When the (100) surface of CrSnO4 [I-4m2] (3.8 Å film) is calculated with BEEF-vdW, the largest spin moment on one atom is 1.864 μB.
When Eu2H3Cl [P-3m1] is calculated with B3LYP, the largest spin moment on one atom is 6.813 μB.
We ran DFT-PBEsol on intermetallic CrRu2Sn [R-3m] and found that its largest spin moment on one atom is 2.328 μB.
When a neutral indium vacancy defect (Vac_In) (site 4 of 4) in ordered In0.8Ga0.2As [Cm] (30-atom cell) is calculated with MS1, the largest spin moment on one atom is 0.229 μB.
We ran DFT-HSE06 on FeNb2Te5S [Cm] and found that its largest spin moment on one atom is 3.047 μB.
When MgV3O4F4 [Pm] is calculated with TPSS, the largest spin moment on one atom is 1.717 μB.
When Li2UBr6 (lithium uranium bromide) [C2/m] is calculated with HISS, the largest spin moment on one atom is 1.918 μB.
When Sc substituting for Nb in rhombohedral KNbO3 [R3m] (1 in 7) is calculated with AM05, the largest spin moment on one atom is 0.118 μB.